Simulation summary

* Hf4PdPtNi2Si4 (Pm): HISS mean electron mass 0.62 m_e
* BaPdTe (P-6m2, no. 187), neutral V_{Ba} (site 2 of 2), 36-site supercell: HSE06 calculated widest gap near the Fermi level 0.552 eV, calculated gap between filled and empty levels 0.000 eV